Task: estimate the optB88-vdW//rev-vdW-DF2 result for MoOF* → MoF* + O* on Mo(110) precovered with 8.9 C/nm² (cell cross-section 1.12 nm^2) (remark: the same calculation in rev-vdW-DF2 missed its lab check on clean surfaces' barriers; the surface itself rearranges; the layer rearranges into a higher form than its reference, and a lower one may exist; the layer has a lower arrangement that the search missed; may include a further rebuilding of the surface).
Answer: reverse activation barrier from the separately adsorbed products 0.96 eV

Q: What does RPBE//rev-vdW-DF2 give for the decomposition of adsorbed RhCl to Rh and Cl adatoms on Rh(211) precovered with 23.4 × 10¹⁴ Si atoms/cm² (cell cross-section 1.07 nm^2) (remark: the surface itself rearranges; the layer rearranges into a lower form than its reference; an adsorbed state may be short-lived; the layer has a lower arrangement that the search missed; only an estimate, as no saddle converged; a reactant or product has no intact minimum; the top lies below the separated reactants or products)?
A: The reverse activation barrier from the separately adsorbed products is -0.15 eV.

Task: estimate the r²SCAN+rVV10//rev-vdW-DF2 result for the reaction N2H4* + O* → NH2NH* + OH* on Ru(0001) precovered with 5.9 O per nm² (1.02 nm² cell) (remark: the same calculation in rev-vdW-DF2 missed its lab check on clean surfaces' barriers).
Answer: reverse activation barrier from the separately adsorbed products 0.55 eV and energy of the transition state less that on the clean surface, both relative to the gas 0.39 eV